monoclinic hafnia, complex formed by a F dopant on an O site and a La dopant on a Hf site, charge +1, spin 1/2, on the O site with 3 Hf at a mean 2.08 Å, about C1 symmetry, nucleus: Hf with 7 O at 2.03 to 2.23 Å, 3.11 Å from the atom with the most spin / PBEsol on HSE06 geometries / site spin magnetisation (Voronoi-cell integration) -0.003 electrons
4H-silicon carbide, complex formed by a Mg dopant on a Si site and an O interstitial defect, 4H polytype, charge +1, spin 1/2, on the quasi-cubic site of Si, about C1 symmetry, nucleus: Si with 4 C at 1.86 to 1.88 Å, 1.86 Å from the atom with the most spin, the lower in isotropic coupling's size of 2 such / HSE / site spin magnetisation (Voronoi-cell integration) 0.002 electrons / PAW-sphere s spin population of the atom -0.003 electrons / integrated p spin density inside the atomic PAW sphere -0.007 electrons / integrated d spin density inside the atomic PAW sphere 0.009 electrons
HZO [Pc], complex formed by a F dopant on an O site and a La dopant on a Hf site, polar orthorhombic phase, Hf and Zr in alternate (001) planes, charge -1, spin 1/2, on the O site with 1 Hf and 2 Zr at a mean 2.11 Å, about C1 symmetry, nucleus: Hf with 7 O at 2.05 to 2.25 Å, 3.21 Å from the atom with the most spin / PBEsol on HSE06 geometries / site spin magnetisation (Voronoi-cell integration) 0.106 electrons
α-aluminum oxide [R-3c], Cr dopant on an Al site, charge +1, spin 1, about C1 symmetry, nucleus: Al with 6 O at 1.83 to 2.01 Å, 2.83 Å from the atom with the most spin, mean of 2 alike / r²SCAN on HSE06 geometries / site spin magnetisation (Voronoi-cell integration) 0.002 electrons
beta-silicon nitride, complex formed by a B dopant on a Si site and Si on the N site, charge +1, spin 1/2, on the N site with 3 Si at a mean 1.73 Å, about C1 symmetry, nucleus: Si with 1 N at 1.94 Å, 1 B at 2.17 Å and 2 Si at 2.21 Å, part of the defect and with the most spin / DD-PBE0 on HSE06 geometries / site spin magnetisation (Voronoi-cell integration) 0.348 electrons
cubic yttria, complex formed by a Ca dopant on an Y site and a N dopant on an O site, charge -1, spin 1/2, on the Y site with 6 O at a mean 2.28 Å, about C1 symmetry, nucleus: Y with 5 O at 2.25 to 2.37 Å and 1 N at 2.30 Å, 2.3 Å from the atom with the most spin / HSE / site spin magnetisation (Voronoi-cell integration) -0.002 electrons / PAW-sphere s spin population of the atom -0.002 electrons / integrated p spin density inside the atomic PAW sphere -0.002 electrons / integrated d spin density inside the atomic PAW sphere -0.004 electrons / atomic f spin population ρf (PAW sphere) 0.003 electrons
diamond cubic silicon, complex formed by substitutional Au and substitutional Sb, charge +1, spin 1/2, about Cs symmetry, nucleus: Si with 3 Si at 2.31 to 2.40 Å and 1 Au at 2.41 Å, 4.02 Å from the atom with the most spin, mean of 2 alike / HSE (remark: the ground state is unsure) / site spin magnetisation (Voronoi-cell integration) 0.057 electrons / PAW-sphere s spin population of the atom 0.002 electrons / integrated p spin density inside the atomic PAW sphere 0.018 electrons / integrated d spin density inside the atomic PAW sphere 0.003 electrons
zinc-blende GaP [F-43m], S on P's site next to a vacancy of Ga, charge -1, spin 1/2, about Cs symmetry, nucleus: P with 4 Ga at 2.36 to 2.41 Å, 3.98 Å from the atom with the most spin, mean of 2 alike / DD-PBE0 on HSE06 geometries / site spin magnetisation (Voronoi-cell integration) 0.038 electrons
hexagonal lanthana, complex formed by a Hf dopant on a La site and the La vacancy, charge -3, spin 1/2, about C1 symmetry, nucleus: La with 7 O at 2.38 to 2.82 Å, with the most spin / PBEsol on HSE06 geometries (remark: not fully relaxed; probably depends on the cell's size) / site spin magnetisation (Voronoi-cell integration) 0.099 electrons
zincblende gallium arsenide [F-43m], complex formed by a C dopant on an As site and the As vacancy, charge -1, spin 1/2, about C1 symmetry, nucleus: Ga with 4 As at 2.45 to 2.46 Å, 4.14 Å from the atom with the most spin / PBEsol on HSE06 geometries (remark: this charge is never the stable one) / site spin magnetisation (Voronoi-cell integration) 0.027 electrons
monoclinic zirconium dioxide, Pd dopant on a Zr site, charge -3, spin 1/2, about C1 symmetry, nucleus: Zr with 7 O at 2.06 to 2.32 Å, 2.93 Å from the atom with the most spin / PBEsol on HSE06 geometries / site spin magnetisation (Voronoi-cell integration) -0.002 electrons
HfSiO4 [I41/amd], Al on Si's site next to Ti on Hf's site, charge +1, spin 1, about C1 symmetry, nucleus: Ti with 8 O at 1.94 to 2.35 Å, part of the defect, 4.49 Å from the atom with the most spin / PBEsol on HSE06 geometries / site spin magnetisation (Voronoi-cell integration) -0.029 electrons